Calculated properties

Q: What does DFT-PBEsol give for B replacing C (next to 3 Mo and 3 Ti) in Mo₃TiC₂N₂ [P3m1] (1 out of 8)?
A: The DOS near E_F (about ±0.4 eV) is 0.450 states/eV per atom, the spin polarisation near the Fermi level is -1.51 %, the net spin magnetic moment per cell is 1.486 Bohr magnetons and the highest spin magnetic moment among all atomic sites is 0.223 Bohr magnetons.

Task: estimate the r2SCAN+rVV10 result for S substituting for O in LaRu4Cu3O12 [Im-3] (1 in 24).
Answer: ΔE_sub 2.40 eV